1. RbPb₂UBr₈ in P2/m: r2SCAN+U electron density-of-states effective mass 1.1 m₀, NC (300 K) 3e+19 cm⁻³, energy separation to the next conduction band of the same spin 0.25 eV, separation between the spin-up and spin-down conduction band minima 0.03 eV, hole effective mass 3.3 m₀, density of states effective mass of holes 5.2 m₀
2. Hf₅NbRu₆ in Immm: DFT (r2SCAN) product of resistivity and electron mean free path along the least favourable axis 20.0 ×10⁻¹⁶ Ω m²
3. MgPd₂In in P4/mmm: DFT (r2SCAN) average Bader volume per Mg atom 5.6 Å3, average Bader volume per Pd atom 21.9 Å3, average Bader volume per In atom 16.9 Å3
4. La5SbP4 in C2/m: r2SCAN+rVV10 shear modulus 43.9 GPa, Young's modulus 109 GPa, Poisson's ratio 0.25, density 5.38 g/cc, bulk modulus under hydrostatic loading 72.0 GPa, A^U 0.78
5. K₂Np₃O₈(TeO₃)₂ in P1̄: DFT (r2SCAN) electron effective mass m* 17.00 m₀
6. CaTaNb₂O₈ in Cmmm: DFT (r2SCAN) magnetic moment at the Nb site 0.23 Bohr magnetons
7. Y₃Ni in Pnma: DFT (r2SCAN) elastic stiffness C11 91.6 GPa, elastic stiffness C12 34.9 GPa, elastic stiffness C13 34.0 GPa, elastic stiffness C22 69.4 GPa, elastic stiffness C23 43.9 GPa, elastic stiffness C33 80.8 GPa
8. KPtSn₃ in I4mm: DFT (r2SCAN) average Bader volume per K atom 20.1 Å3, average Bader volume per Pt atom 29.5 Å3, average Bader volume per Sn atom 28.2 Å3